Computed values

first transition state in the aqueous oxidation of the Si-Si bond of SiH(OH)-SiH2 in the ring SiH(OH)(SiH2)3 (a cluster model of amorphous silicon) by peracetic acid, 3 further explicit waters, etchant at 1 mol/L, multistep oxidation; at this point: Si-O forms and H transfer by ωB97M-V/SMD//B3LYP-D4 => Wiberg bond order between the central Si and the leaving Si 0.92, IAO net charge q(Si) of the central atom 0.79 e, charge of the departing Si atom in the intrinsic atomic orbital basis 0.15 e, WBI(Si–O, forming) 0.23
CH3N(CH3)CHCHN(CH3)CH3 adsorption on Ni-terminated δ-Ni2Si(100), axes ordered b < a < c by rev-vdW-DF2 => ΔE_ZPE,ads 0.03 eV, net adsorbate charge (Bader partitioning of the electron density) 0.07 e, work function change upon adsorption at one adsorbate per 1.05 nm² -1.49 eV, maximum harmonic vibrational wavenumber of the adsorbate 3079 cm-1
the aqueous cleavage of the Si-Cl bond of SiH(SiH3)2-Cl (a cluster model of silicon after a halogen's etch) by water, 3 further explicit waters, in pure water, associative path by ωB97M-V/SMD//B3LYP-D4 (remark: this method missed its lab check; no saddle was found, so a constrained structure stands in for it) => relative electronic energy of TS1 (Si–O bond forming, separated reactants = 0) -15.6 kJ/mol
am-InGaZnO4, Zn atom (bonded to 5 O; 2.86 Å from the defect) at interstitial H (charge -1; as a hydroxyl; nearest metals Ga at 2.4 Å, Ga at 2.6 Å, Zn at 2.9 Å, In at 2.9 Å and Zn at 3.0 Å) by r²SCAN (remark: such values missed their lab check; a learned potential made the glass; it may ionize in a larger cell; metals trap two of the electrons, and in HSE06 such forms are almost never as stable as charge +1; includes a lasting rearrangement of the glass) => C_Q(⁶⁷Zn) -17.2 MHz, EFG asymmetry parameter η 0.40
β-trisilicon tetranitride (space group #176), rhodium dopant on a silicon site (Rh_Si) by r²SCAN with HSE06 band edges => E_ZPL (electron capture, initial charge 0) 3.34 eV, lattice reorganization energy λ (e⁻ capture, initial q = 0) 0.64 eV, average phonon energy for electron capture in charge state 0 102 meV, Huang–Rhys factor (lower bound) for electron capture in the 0 charge state 6.3, classical barrier for nonradiative electron capture in the 0 charge state 2.85 eV, 300 K emission peak width (FWHM) for capture of a CBM electron by the 0 charge state 0.61 eV
SiH2N(C(CH3)(NCH3))(CH3) adsorbed on Ru/Si-terminated CsCl-type RuSi(110) by rev-vdW-DF2 => N-Si bond length of the adsorbed species 1.86 Å, longest Si-H bond length in the adsorbate 1.73 Å
zinc-blende AlP (space group F-43m), As on P's site, neutral by r²SCAN => As displacement from the ideal lattice site 0.00 Å
addition WO2Cl2(g) + H2(g) → WH(O)(OH)Cl2(g) by ωB97X-D3(BJ) => Hirshfeld charge of the tungsten atom in the product 0.70 e